With r2SCAN+rVV10, we obtain for Sc-doped polar orthorhombic Hf₀.₅Zr₀.₅O₂ (Pca2₁) with Sc on 12.5% of cation sites and charge-compensating vacancies on 3.12% of O sites (clamped to the polar phase's (111) plane at 0% biaxial strain, in its own lowest orientation, one quasi-random Hf14Zr14Sc4O62 cell) a mean Bader charge of Sc of 2.12 e, a mean Bader charge of Hf of 2.73 e, a mean Bader charge of Zr of 2.68 e and a mean Bader charge of O of -1.36 e.

Calculations on Sc:Hf₀.₇₅Zr₀.₂₅O₂ in the antipolar Pbca phase, 6.25 cation% Sc, with compensating V_O on 1.56% of O sites (stress-free, one quasi-random Hf23Zr7Sc2O63 cell) with r2SCAN+rVV10 yield a mean Bader charge of Sc of 2.11 e, a mean Bader charge of Hf of 2.73 e, a mean Bader charge of Zr of 2.69 e and a mean Bader charge of O of -1.36 e.

Calculations on orthorhombic antipolar ZrO₂ (space group No. 61, Pbca) containing scandium on 12.5% and tungsten on 6.25% of its cation sites (stress-free, one quasi-random Zr26Sc4W2O64 cell) with r2SCAN+rVV10 yield a mean Bader charge of Sc of 2.14 e, a mean Bader charge of Zr of 2.69 e, a mean Bader charge of W of 3.13 e and a mean Bader charge of O of -1.32 e.

Calculations on orthorhombic antipolar ZrO₂ (space group No. 61, Pbca) containing scandium on 12.5% and molybdenum on 6.25% of its cation sites (stress-free, one quasi-random Zr26Sc4Mo2O64 cell) with r2SCAN+rVV10 yield a mean Bader charge of Sc of 2.14 e, a mean Bader charge of Zr of 2.69 e, a mean Bader charge of Mo of 2.84 e and a mean Bader charge of O of -1.31 e.

Calculations on (Sc, P) co-doped monoclinic Hf₀.₅Zr₀.₅O₂ (P21/c) with 6.25% Sc and 6.25% P on the cation sites (stress-free, one quasi-random Hf14Zr14Sc2P2O64 cell) with r2SCAN+rVV10 yield a mean Bader charge of Sc of 2.12 e, a mean Bader charge of Hf of 2.72 e, a mean Bader charge of Zr of 2.68 e, a mean Bader charge of P of 3.86 e and a mean Bader charge of O of -1.37 e.

Calculations on polar orthorhombic (Pca21) ZrO2 with Sc on 12.5% of the cation sites and compensating vacancies on 3.12% of the O sites ((001) film at +2% biaxial strain, one quasi-random Zr28Sc4O62 cell) with r2SCAN+rVV10 (remark: the polar phase is strongly distorted) yield a mean Bader charge of Sc of 2.12 e, a mean Bader charge of Zr of 2.68 e and a mean Bader charge of O of -1.35 e.